First-principles data

- CaSi3Ge [Fmm2]: GGA-PBEsol atomic volume 19 Å³ per atom
- AlCu3 [P4/mmm]: r²SCAN intrinsic resistivity at 300 K 4 micro-ohm cm
- Y3RuAl3Si2 [P-62m]: SevenNet-0 (machine-learned potential) incompressibility 91 GPa
- CdHg2Zn3Te6 [P3m1]: Stillinger-Weber (force field) minimum optical phonon frequency ω_min at the Γ point (imaginary modes negative) 22.36 cm^-1
- IrGaGe [F-43m]: r²SCAN density of states N(E) averaged over approximately EF ± 0.2 eV 0.548 states/eV per atom, average vF 7.381 10⁵ m/s
- MoN [Pnma]: HSE06 calculated bandgap 0.0 eV [experiment: MoN (phase not stated): band gap 0 eV (a metal, no gap)]
- LaHS2 [P21/m], -3% [100] uniaxial strain: HSE06 atomic volume 22 Å³ per atom
- β-cristobalite SiO2 [I-42d], +3% shear strain between [110] and [001]: Tersoff (force field) strain energy per atom 1.680 meV/atom, σ_shear 1.139 GPa
- In4SbBi3 [P-43m]: r²SCAN (remark: without LO-TO splitting) highest-frequency Γ mode without LO–TO splitting 159 cm^-1
- Mg3ZnO4 [Pm-3m], at 10 GPa: HSE06 atomic volume 9 Å³ per atom
- Mg3BN3 [P4/mmm], strained +3.6% in shear between [110] and [001]: GGA-PBEsol minimum optical phonon frequency ω_min at the Γ point (imaginary modes negative) 147.1 cm^-1, orientation-averaged phonon thermal conductivity at 300 K 15.26 W/m-K, κL (⊥ c, 300 K) 17.39 W/m-K, c-axis lattice thermal conductivity at 300 K 10.99 W/m-K, average κL at 300 K (isotopically pure) 15.71 W/m-K
- Nb2MoPt [Fm-3m]: r²SCAN atomic volume 17 Å³ per atom
- GdCuMnGe2 [I-4m2], biaxially strained by -3.6% in the (100) plane, cell otherwise fixed: MVS magnetization M 2.2 μ_B/atom
- hexagonal Laves phase Be2W: r²SCAN volumetric mass density 10.75 g/cc, mean nearest-neighbor separation 2.330 Å, unit cell dimension a 4.441 Å, cell length c 7.304 Å, average distance from the W site to its 16 nearest neighbors 2.636 Å [experiment: density 10.744 g/cm³ (X-ray density), a = 4.449, c = 7.285 Å (hexagonal)]
- PbSe2 [I4/mcm], +1.5% isotropic strain within the (001) plane: LDA minimum optical phonon frequency ω_min at the Γ point (imaginary modes negative) -48.14 cm^-1
- NaGaSTe [P-3m1]: HISS+SOC calculated bandgap 0.0 eV
- ZrMoS3Te [P3m1]: HSE06 calculated bandgap 0.0 eV
- α-cristobalite GeO2 [P41212], +2.25% [100] uniaxial strain, lateral dimensions fixed: r2SCAN-L strain energy per atom 0.052 meV/atom, uniaxial stress (tension positive) 0.981 GPa
- Cu3TaS3Te [R3m]: PET-MAD-S 1.6 (machine-learned potential) elastic stiffness constant C44 31.82 GPa, Poisson's ratio (Hill) 0.244, polycrystalline longitudinal sound velocity 3.605 km s⁻¹, transverse wave speed cT in a polycrystalline solid 2.096 km s⁻¹, θD from the mean sound velocity 247.0 K
- Al2NP [R3m], -4.5% isotropic strain within the (0001) plane: N12 atomic volume 13 Å³ per atom
- Ga5Sb2As3 [Cm]: r²SCAN mean separation ⟨d⟩ between gallium and its 4 closest neighbors 2.537 Å
- wurtzite BAs [P63mc]: r2SCAN+SOC (remark: doubtful: it includes the strain energy of another functional's geometry) ΔE relative to the ZB phase 11.65 meV/atom
- LaScZn2 [Fm-3m]: PET-OMAD-S (machine-learned potential) atomic volume 22 Å³ per atom
- CaLa2Ga3 [P4/mmm]: BEEF-vdW density of states N(E) averaged over approximately EF ± 0.2 eV 0.797 states/eV per atom, GH 22.78 GPa, modulus of elasticity (Hill average) 58.26 GPa, elastic stiffness constant C11 64.61 GPa, elastic stiffness constant C12 28.09 GPa, elastic stiffness constant C13 38.74 GPa
- GaAl2B2N5 [Imm2]: GGA-PBEsol static relative permittivity 11
- InAlPSb [Pmc21]: revTPSS calculated Eg (direct) 0.606 eV
- In2P2S2Te5Se [P1], +1% [010] uniaxial strain: GGA-PBEsol atomic volume 30 Å³ per atom
- Pd4Ga [Cmmm]: GGA-PBEsol θD from the mean sound velocity 293.2 K
- SnHgSe2 [P63mc]: vdW-DF2 calculated Eg (direct) 0.608 eV
- kesterite Cu2ZnSnSe4, -0.5% isotropic strain within the (100) plane: r2SCAN+rVV10 strain energy per atom 0.263 meV/atom, avg. in-plane stress (+ = tension) -0.370 GPa
- LuNbSi [P4/nmm]: r²SCAN (remark: without LO-TO splitting) highest-frequency Γ mode without LO–TO splitting 318 cm^-1
- Cr8Al3B [P422]: MS1 density of states N(E) averaged over approximately EF ± 0.4 eV 0.818 states/eV per atom